Calculated properties

CsKSn2P2 (P3m1, #156), SL with (m, n) = (1, 1); LDA; electron effective mass: 0.15 m_e
Al2InGaP2As2 (R3m, #160), SL with (m, n) = (1, 1); LDA; electron effective mass: 0.09 m_e